First-principles data

When L10 NiFe (uniaxial [001] strain of -0.75%) is calculated with GGA-PBE, the lattice parameter along the a axis is 2.522 Å, the lattice parameter c is 3.546 Å, the volumetric mass density is 8.432 g/cm3, the average nearest-neighbor distance is 2.515 Å, the d_min(Fe–first shell) is 2.515 Å and the maximum distance from Fe to its first-shell neighbors is 2.522 Å. When unstrained NiFe (tetrataenite, P4/mmm) is measured, a = 2.533, c = 3.582 Å (X-ray diffraction) and the density is 8.275 g/cm³ (calculated from cell).
When MnSe (P63/mmc, #194) (pressurized to 16 GPa) is calculated with GGA-PBEsol (remark: not the ground state), the lattice parameter along the a axis is 3.252 Å, the volumetric mass density is 8.319 g/cm3, the average nearest-neighbor distance is 2.378 Å, the d_min(Se–first shell) is 2.378 Å, the maximum distance from Se to its first-shell neighbors is 2.378 Å and the volume strain ε_V is -23.88 %. In the lab, MnSe (Fm-3m) at ambient pressure shows a density of 5.55 g/cm³ (288 K). In the lab, MnSe (NiAs type, P63/mmc) at ambient pressure shows a = 3.87, c = 6.3 Å (powder, 4.2 K, neutron diffraction).
When TiSn3Se8 (P-3m1, #164) is calculated with PBE+D3(BJ), the lattice parameter along the a axis is 3.766 Å, the lattice parameter c is 23.86 Å, the volumetric mass density is 5.869 g/cm3, the average nearest-neighbor distance is 2.684 Å, the d_min(Ti–first shell) is 2.605 Å and the maximum distance from Ti to its first-shell neighbors is 2.605 Å.
When Rb5Co2FeO6 (I-42d, #122) is calculated with PBE+U, the lattice parameter along the a axis is 8.727 Å and the lattice parameter c is 14.96 Å.
We ran GGA-PBE on FeRuCo2Ni2 (Pm, #6) (uniaxial [010] strain of +1%) and found that its lattice parameter along the a axis is 4.387 Å, its lattice parameter b is 2.563 Å, its lattice parameter c is 6.204 Å, its volumetric mass density is 9.335 g/cm3, its average nearest-neighbor distance is 2.508 Å and its d_min(Fe–first shell) is 2.539 Å.
We ran GGA-PBE on TiNbCN (R3m) and found that its lattice parameter along the a axis is 3.087 Å, its lattice parameter c is 15.26 Å, its volumetric mass density is 6.598 g/cm3 and its average nearest-neighbor distance is 2.165 Å.
When Ni2HgSi (P4/mmm, #123) (pressurized to 16 GPa) is calculated with GGA-PBE, the lattice parameter along the a axis is 2.783 Å, the lattice parameter c is 6.395 Å, the volumetric mass density is 11.60 g/cm3, the average nearest-neighbor distance is 2.442 Å, the d_min(Ni–first shell) is 2.334 Å and the maximum distance from Ni to its first-shell neighbors is 2.783 Å.
When CuAlCl4 (P2/m) (+2.4% uniaxial strain along [100]) is calculated with PBE+D3(BJ), the lattice parameter along the a axis is 5.889 Å, the lattice parameter b is 3.456 Å, the lattice parameter c is 6.238 Å, the volumetric mass density is 3.042 g/cm3, the average nearest-neighbor distance is 2.348 Å and the d_min(Cu–first shell) is 2.458 Å.